DFT results

atomic H coadsorbed with 5.9 preadsorbed Cl atoms per nm² on Ru(0001), lateral cell area: 1.02 nm² / optB88-vdW//rev-vdW-DF2 (remark: the same calculation in rev-vdW-DF2 missed its lab check on clean surfaces) / reaction energy of formation from gaseous H2 -0.36 eV / adsorption energy penalty vs. the clean surface (positive = weaker binding) 0.19 eV